ωB97M-V/SMD//B3LYP-D4 with no outer waters gives aqueous [Ba(C2H4NO2)(OH)(H2O)6] (distorted dodecahedral, singlet, ligand bound by 1 carboxyl O; ligand, in any protonation state: glycinate) a Ba–O(carboxyl) Wiberg bond index of 0.05, a Ba–OH Wiberg bond index of 0.06 and a maximum Ba–OH₂ Wiberg bond index of 0.05.